Calculated properties

According to DFT (r2SCAN), Cd₂SiO₄ in Fddd, no. 70 has a magnetic moment of 0.00 μ_B/atom.
According to DFT (r2SCAN), VReO6 in R3 has a D_calc of 5.68 g/cm^3, an E_hull (compound itself excluded from the hull) of 19 meV atom⁻¹ and a cohesive energy of 5.64 eV per atom.
At the r²SCAN+U level, CaV₃O₇ in Pnma, no. 62 shows a maximum local magnetic moment of 0.71 Bohr magnetons, a magnetization of 0.00 T and a lowest energy among non-FM spin configurations, referenced to FM of -1 meV per magnetic atom.
According to r²SCAN+rVV10, ScAlN₂ in R3̄m, no. 166 has a D_calc of 4.25 g/cm^3, an E_hull (compound itself excluded from the hull) of 170 meV atom⁻¹ and a cohesive energy of 6.18 eV per atom.
According to Boltzmann equation in PET-MAD (on a structure that the potential relaxed and DFT didn't), Zn2In2Te5 in Imm2 (temperature: 300, grain: 50) has a cutoff MFP giving half of the total lattice thermal conductivity at 300 K by the BTE with a machine-learned force field of 30.8 nm and a mean LTC in 50 nm grains at 300 K from Boltzmann transport calculations using a machine-learned force field of 1.5 W m⁻¹ K⁻¹.
At the DFT (PBEsol) level, Ag₃TiS₄ in P4̄3m, no. 215 shows a formation energy per atom of -0.49 eV per atom.
According to r²SCAN+rVV10, Na₃Bi₄ in I4̄3d, no. 220 has a volume of 30.1 Å³ per atom.
At the DFT (r2SCAN) level, AgTe₂ in C2/m, no. 12 shows a magnetic moment of 0.00 μ_B/atom.
At the DFT (r2SCAN) level, Li₂IBr in I4̄2d, no. 122 shows a volume of 28.8 Å³ per atom.
At the r²SCAN+rVV10 level, BaCuSb₂ in P4/nmm, no. 129 shows a ratio of the two largest principal plasma energies (smaller/larger) of 1.
At the r²SCAN+D4 level, CuHgAlBr₆ in P1, no. 1 shows a formation energy per atom of -0.80 eV per atom.
According to r²SCAN+rVV10, ScNiP in F4̄3m, no. 216 has a formation energy per atom of -1.15 eV per atom.
At the r²SCAN+rVV10 level, BaAuBi in P6̄m2, no. 187 shows a D_calc of 9.23 g/cm^3, an E_hull (compound itself excluded from the hull) of 27 meV atom⁻¹, a cohesive energy of 3.75 eV per atom and an electronic DOS g(E_F) of 0.09 per eV per atom.
According to r²SCAN+rVV10, Cs₂NaSbF₆ in Fm3̄m, no. 225 has a volume of 18.2 Å³ per atom.
According to r²SCAN+rVV10, Lu₄NH₄ in P3̄m1, no. 164 has a volume of 12.9 Å³ per atom.
According to r²SCAN+rVV10, SnGeP₂Se₆ in P1, no. 1 has a magnetic moment of 0.00 μ_B/atom.